WCl5 adsorbed on a full inhibitor layer of acetic acid (bound by AcOH → C2H3O2* + ½ H2; 7.4 per nm²) on bare W(110) (1.48 nm² cell) was studied in transition-state theory on r2SCAN+rVV10 (remark: not checked against measurements; the adsorbed precursor is ionized, so this holds only at about one per cell; with estimated vibrations), where its Arrhenius desorption activation energy of the intact molecule at 400 °C equals 1.19 eV, its log10 of the prefactor of molecular desorption in s⁻¹ at 400 °C equals 17.0, its log10[k_des,mol (s⁻¹)] at 250 °C equals 5.5, its log10[k_des,mol (s⁻¹)] at 400 °C equals 8.1 and its log10[k_des,mol (s⁻¹)] at 550 °C equals 9.7. Within PBE0-D3(BJ)//ωB97X-D3(BJ), gaseous GaMe(OH2) (name: aqua(methyl)gallium) (remark: not checked against measurements) is found to have an ionization energy without geometry relaxation of 7.19 eV and an adiabatic ionization potential of 6.86 eV. zirconium segregated at the Cu(111)∥Ru(0001) coincidence interface (1 solute per 0.72 nm², 13:12 surface unit cell match, twist angle 16.1°, Ru strain -2.7% and -2.7%) was studied in DFT (PBEsol) (remark: the same calculation in r2SCAN missed its lab check; an idealized interface, with no sites tried inside the Ru; the conductor would break within itself first), where its Rice-Wang embrittlement energy per solute atom, signed negative for embrittlers and positive for cohesion enhancers, solute ending up on the Cu fracture surface equals 0.78 eV. A Zn atom (bonded to 4 O; to 5 O without the defect; 3.23 Å from the defect) at an O vacancy holding one H (charge +1; as H on metal; the missing O was bonded to 1 In, 1 Ga and 2 Zn; nearest metals Ga at 1.9 Å, Zn at 2.0 Å, In at 2.1 Å, Zn at 2.6 Å and Ga at 3.5 Å) in amorphous InGaZnO4 quenched at 270 K/ps was studied in LAK on r2SCAN geometries (remark: such values missed their lab check; a learned potential made the glass), where its ⁶⁷Zn NQCC (C_Q) equals 25.7 MHz. Within rev-vdW-DF2, Al_4 cluster on monolayer WSe2 (lowest-energy structure found, unreacted with the surface) (remark: the same calculation in r2SCAN+rVV10 missed its lab check) is found to have an E_b = [n E_adatom/slab − E_cluster/slab − (n − 1) E_slab]/n of 0.85 eV, an energy required to detach a single atom from the cluster onto the bare surface as an isolated adatom of 1.76 eV, an excess energy per atom relative to the bulk metal of 1.42 eV, a cluster binding energy per atom with respect to atoms in vacuum (> 0 if bound) of 1.93 eV and a binding energy relative to separate adsorbed clusters of 2 and 2 atoms (positive if bound) of 2.24 eV. Within r2SCAN-D4/SMD//B3LYP-D4, H2SO4 attack on an In(OH)2(H2O)-AsH2 cluster representing InAs with In–As bond rupture in aqueous medium (3 extra explicit H2O, [preassociated etchant] = 1 M, via initial coordination of the entering group to the metal) (remark: this method missed its lab check; includes the metal's uptake of water; the metal may hold too few waters) is found to have a free energy of the product complex with respect to the isolated reactants at 25 °C of -32.2 kJ mol⁻¹. Within r2SCAN ΔSCF on r2SCAN+rVV10 geometries, a Hf atom (in Cl3Hf; bonded to 3 Cl, and to Cu of the surface) of the adsorbed product of the step HfCl4 → HfCl3* + Cl* on clean Cu(111) surface (1.14 nm⁻² coverage) (remark: not checked against measurements; the product may have lower forms; less sure for a transition metal in a compound) is found to have an E_B(Hf 4f7/2) + Φ(adsorbate-free surface) − E_B(Hf 4f7/2 of Hf bonded to 4 Cl in gas-phase HfCl4) of -3.33 eV, a hafnium 4f7/2 chemical shift (initial-state part, relative to hafnium bonded to 4 Cl in HfCl4 vapour, after adding the work function of the surface without adsorbates) of -0.38 eV and a Hf 4f7/2 binding-energy shift due to final-state effects, relative to hafnium bonded to 4 chlorine atoms in gaseous HfCl4, after adding the work function of the surface without adsorbates of -2.95 eV. the gas-phase dissociative ionization e⁻ + Zr(NMe2)(OH)3 → Zr(NMe2)(OH)2 + OH⁺ + 2 e⁻ was studied in B2GP-PLYP-D3(BJ)//ωB97X-D3(BJ) (remark: not checked against measurements), where its thermochemical reaction threshold ΔE(0 K) equals 18.28 eV.